Within r²SCAN, the (210) surface of B2 YIn (Pm-3m) is found to have a work function of 3.41 eV.
Fe$_{2}$CoPtN (P4/mmm) was studied in r²SCAN, where its maximum on-site magnetic moment equals 2.77 μ_B, its spontaneous magnetization equals 1.60 T, its modulus of the electron spin polarization P(E$_{F}$) equals 65 % and its ferromagnetic stabilization energy relative to the lowest competing magnetic order equals 78 meV per magnetic atom.
Sr$_{2}$NiNbO$_{6}$ (I4/mmm) was studied in r²SCAN, where its magnetic moment per atom equals 0.00 μ_B/atom.
Within r2SCAN+rVV10, CaO2 (I4/mmm) is found to have a magnetic moment per atom of 0.00 μ_B/atom.